DFT results

Calculations on ThCr2Si2-type LaCo2P2 [#139] with DFT-PBEsol yield an energy of formation of -1.1 eV/atom.

With DFT-PBEsol, we obtain for LiPbAlP2 [#47] an energy of formation of 0.0 eV/atom.

With DFT-r2SCAN, we obtain for AlP [P-6m2] an energy of formation of -0.1 eV/atom. In experiments on AlP (F-43m), the formation enthalpy is -39.8 kcal/mol, or -0.863 eV/atom (298 K).

Calculations on PbSi3CGe3 [#160] with DFT-PBE yield an energy of formation of 0.4 eV/atom.

With DFT-PBEsol, we obtain for LiGaO2 [#92] an energy of formation of -2.1 eV/atom.

Calculations on TaNbCo6 [P-6m2] with DFT-PBE yield an energy of formation of -0.2 eV/atom.

Calculations on K2Na3Ag3Se4 [#8] with RPBE (remark: doubtful: it includes the strain energy of another functional's geometry) yield an energy of formation of -0.8 eV/atom.

With TPSS, we obtain for ordered Ge0.75Si0.25O2 [#12] (remark: doubtful: it includes the strain energy of another functional's geometry) an energy of formation of -2.0 eV/atom.

With DFT-PBE, we obtain for In4Al2P3Sb3 [#156] an energy of formation of -0.2 eV/atom.

Calculations on LiHgP [#216] with PBE+D3(BJ) yield an energy of formation of -0.3 eV/atom.

Calculations on an atomically thin sheet of AlOCl with DFT-PBEsol yield an energy of formation of -2.4 eV/atom.

With DFT-PBEsol, we obtain for CuBaH3 [Pm-3m] an energy of formation of -0.4 eV/atom.

Calculations on cristobalite-type BPO4 [#82] with DFT-PBE yield an energy of formation of -2.3 eV/atom.

Calculations on Ta2NbP3 [#164] with rSCAN yield an energy of formation of -0.6 eV/atom.

With DFT-PBEsol, we obtain for CuSn3 [#194] an energy of formation of 0.1 eV/atom.

Calculations on LiPd2Sn [Fm-3m] with DFT-PBEsol yield an energy of formation of -0.7 eV/atom.